Calculated properties

* Cs2NaAsBr2Cl4 (I4/mmm, no. 139): DFT-PBEsol calculated band gap 2.75 eV
* NbRu3 (I4/mmm, no. 139), using the NbAl3 cell parameters: DFT-r2SCAN mean distance to the nearest neighbour 2.711 Å, mean distance from the Ru site to its 12 nearest neighbours 2.821 Å